With DFT-PBE, we obtain for ordered Y2Al0.5In0.5N3 [Pmmm] (1/1 superlattice) an average distance d_avg from Al to the 6 nearest atoms of 2.303 Å.